formula & system & method & remark & result \\
\hline
OH-terminated amorphous SiO$_2$ (4.1 OH nm⁻²) & reaction [C2H2N3]* + Ru(tmm)(CO)3 → [C2H2N3]Ru(tmm)(CO)2* + CO (Ru(tmm)(CO)3 = tricarbonyl(trimethylenemethane)ruthenium) at a full inhibitor layer of 1,2,4-triazole (bound by triazole + OH* → C2H2N3* + H2O; 3.4 per nm²), lateral cell area: 1.45 nm² & optB88-vdW//r²SCAN+rVV10 & not checked against measurements; one patch of a glass that a learned potential made; the slab has a lower form & adsorbed-product state energy with respect to the isolated reactants 0.19 eV; net reaction energy with reactants and products at infinite separation 0.41 eV \\
atomically smooth, adsorbate-free Zr-terminated ZrAl(010) with the CrB structure & slab cut with (Al) as the second layer, 0.96 Å beneath the top one, primitive surface mesh & r²SCAN + Boltzmann transport & this method missed its lab check on pure metals & 1 − p, with p the Fuchs specularity parameter (0 for specular reflection) 0.089; (ρ$_{film}$ − ρ$_0$)·t/2 for a thick film with two identical surfaces, averaged over current directions 1.79 μΩ cm nm; thickness-normalized surface resistivity contribution, Δρ·t per surface, thick film, [100] current direction 0.32 μΩ cm nm; thickness-normalized surface resistivity contribution, Δρ·t per surface, thick film, [001] current direction 3.25 μΩ cm nm; surface diffuseness 1 − p of the unrelaxed structure (0 = fully specular) 0.080; (ρ − ρ$_{bulk}$)·d per surface of a thick film in the fully diffuse limit 20.12 μΩ cm nm \\
a-InZnO (In:Zn = 1:1) & O atom (bonded to 3 In and 1 Zn; 3.63 Å from the defect) at interstitial H (charge +1; as a hydroxyl; nearest metals In at 2.5 Å, In at 2.6 Å, In at 2.9 Å, In at 3.2 Å and Zn at 3.2 Å) & LAK on r²SCAN geometries & such values missed their lab check; a learned potential made the glass; includes a lasting rearrangement of the glass & ¹⁷O quadrupolar coupling constant C_Q -2.62 MHz \\
Co(allyl)(g) → Co(g) + allyl(g) & - & B2GP-PLYP-D3(BJ)//ωB97X-D3(BJ) & not checked against measurements & ΔE$_{diss}$(0 K) 1.83 eV \\